First-principles data

We ran r2SCAN on La2RhIr3Si4 [P-4m2] and found that its resistivity × MFP, worst axis is 26.5 ×10⁻¹⁶ Ω m².

When trigonal Cl9 Cs2 Rb1 Sb2 [P-3m1] is calculated with r²SCAN+rVV10, the shear modulus μ is 8.2 GPa, the modulus of elasticity is 20.9 GPa, the Poisson's ratio ν is 0.28, the mass density is 3.42 g/cm³, the B is 15.7 GPa and the AU is 0.07.

We ran r2SCAN on monoclinic C3 Ge3 Ta2 Ti4 [C2/c] and found that its normalized first moment of the occupied Ge 4p projected density of states about EF is -3.53 eV, its electron occupation of the 2p subshell per carbon atom is 3.3 and its normalized first moment of the occupied C 2p projected density of states about EF is -4.30 eV.

When trigonal Ac1 Cr1 O6 Os1 [P312] is calculated with r²SCAN+U, the electron occupation of the 3d subshell per chromium atom is 4.0, the normalized first moment of the occupied Cr 3d projected density of states about EF is -2.81 eV, the electron occupation of the 6d subshell per actinium atom is 0.9, the normalized first moment of the occupied Ac 6d projected density of states about EF is -4.54 eV, the electron occupation of the 5f subshell per actinium atom is 0.4 and the normalized first moment of the occupied Ac 5f projected density of states about EF is -3.92 eV.

When rhombohedral As3 In1 [R-3m] is calculated with r2SCAN, the abs. cross section per particle volume (small sphere in water, 400–700 nm) is 8.5 μm²/μm³ and the abs. cross section per particle volume (small sphere in water, 700–1350 nm) is 2.0 μm²/μm³.

When cubic Ac1 O8 Pd6 Rb1 [Pm-3] is calculated with r2SCAN, the electron occupation of the 4d subshell per palladium atom is 8.6, the normalized first moment of the occupied Pd 4d projected density of states about EF is -2.67 eV, the electron occupation of the 2p subshell per oxygen atom is 4.8 and the normalized first moment of the occupied O 2p projected density of states about EF is -3.99 eV.

We ran r2SCAN on orthorhombic Gd1 Si1 [Pnma] and found that its optical reflectivity R at 450 nm is 44 %, its optical reflectivity R at 550 nm is 42 %, its optical reflectivity R at 633 nm is 43 % and its optical reflectivity R at 650 nm is 43 %.

We ran r2SCAN on monoclinic Be2 H1 P1 [Pm] and found that its 44 component of the elastic stiffness tensor in Voigt notation is 57.0 GPa, its 55 component of the elastic stiffness tensor in Voigt notation is 41.0 GPa, its 66 component of the elastic stiffness tensor in Voigt notation is 84.4 GPa, its 15 component of the elastic stiffness tensor in Voigt notation is -14.7 GPa, its 25 component of the elastic stiffness tensor in Voigt notation is 3.3 GPa and its 35 component of the elastic stiffness tensor in Voigt notation is -10.6 GPa.

When tetragonal Au1 Ni1 Sn2 Sr1 [P4/nmm] is calculated with r2SCAN, the optical reflectivity R at 450 nm is 44 %, the optical reflectivity R at 550 nm is 58 %, the optical reflectivity R at 633 nm is 64 % and the optical reflectivity R at 650 nm is 64 %.

When cubic Ir1 Mo1 Ti1 V1 [F-43m] is calculated with r2SCAN, the ΔEf is -0.6 eV atom⁻¹.

When hexagonal Cs1 K2 [P6_3/mmc] is calculated with r2SCAN, the shear modulus μ is 1.3 GPa, the modulus of elasticity is 3.3 GPa, the Poisson's ratio ν is 0.30, the mass density is 1.26 g/cm³, the B is 2.7 GPa and the AU is 0.07.

We ran HSE06 on tetragonal Br6 K2 Se1 [P4/mnc] and found that its theoretical minimum vertical gap between the valence and conduction bands is 2.83 eV and its theoretical E_gap with SO coupling is 2.40 eV.